{"formula": "bare TiC(100) versus amorphous HfO2 with 6.7 OH per nm²", "case": "initial uptake of MoO2Cl2 after the inhibitor (dimethylamino)trimethylsilane (100 Pa; a layer with a one-molecule gap in each cell wherever it stays), precursor partial pressure 10 Pa", "xc": "transition-state theory on r2SCAN+rVV10 (no better than guessing on published processes)", "remark": "this method missed its lab check on sticking probabilities; first steps on ideal surfaces, not a film's selectivity; one patch of a glass that a learned potential made; this approach missed its lab check on selectivity", "log10 of the uptake rate on TiC(100) over that on HfO2 (250 °C)": 0.0}